First-principles data

According to r2SCAN, Hg3Zn2Te5 (1 0 0) in #119 (film thickness 4.5 Å) has an electron affinity χ of 3.49 eV.